Simulation summary

Q: What does HSEsol give for 1T-ZrTe2 (P-3m1) (+3% uniaxial strain along [11-20], other dimensions held)?
A: The density of states within about 0.2 eV of the Fermi energy is 0.112 states/eV per atom.